Formula; Case; Functional; H-B Mayer bond order (extra bond between the reactants); Hirshfeld charge of the first reactant fragment [e]
reactant complex (RC) for the ligand-exchange reaction ScHCl2 + BH3 → ScH2Cl + BH2Cl in the gas phase; in the singlet electronic state; ωB97X-D3(BJ); 0.67; 0.18